First-principles data

At the r2SCAN meta-GGA level, hexagonal RbSn₂AsBr₂ (space group No. 187) shows a V/N of 32.4 Å³/atom. According to r2SCAN+rVV10, rhombohedral barium mercury oxide BaHgO₂ (space group No. 166) has a modulus of rigidity (Hill average) of 8.84 GPa, a Young's modulus (Voigt–Reuss–Hill average) of 25.15 GPa, a C11 of 64.18 GPa, a C12 of 34.45 GPa and a C13 of 49.09 GPa. According to DFT (PBEsol), rhombohedral intermetallic TiNbCo₄ (space group No. 166) (+1.5% shear strain between [1-100] and [0001]) has a calculated electronic band gap of 0.00 eV. According to CHGNet 0.3.0 (machine-learned potential), an ultrathin sheet of molybdenum rhenium sulfide MoReS₄ (+1.6% biaxial strain in its plane) has a minimum optical phonon frequency ω_min at the Γ point (imaginary modes negative) of 102.1 cm⁻¹. Experiment gives As (R-3m) a bulk modulus of 63.1 GPa (298 K). At the DFT (PBEsol) level, simple cubic arsenic (remark: doubtful: the k-mesh, or the interpolation on it, may be too coarse) shows a bulk modulus B_0 of 87 GPa. At the DFT (PBEsol) level, tetragonal ordered SrHf₀.₅Ti₀.₅O₃ (space group No. 123) shows a lattice parameter a of 5.640 Å, a c-axis lattice parameter of 4.019 Å, a volumetric mass density of 6.464 g/cm^3, a nearest-neighbor distance averaged over all atoms of 2.137 Å, a minimum first-shell coordination distance d_min of Hf of 2.009 Å and a longest Hf–X distance (X = first-shell neighbor) of 2.047 Å. According to PET-OMat-S (machine-learned potential), ZrMoN2 (space group P-3m1) has a modulus of rigidity (Hill average) of 147.0 GPa, a Young's modulus (Voigt–Reuss–Hill average) of 370.8 GPa, a C11 of 393.0 GPa, a C12 of 121.2 GPa, a C13 of 213.4 GPa and a C33 of 514.5 GPa. According to DFT (PBE), rhombohedral NaAsSSe (space group No. 160) (remark: doubtful) has a harmonic mean of the directional hole effective masses of 0.741 mₑ.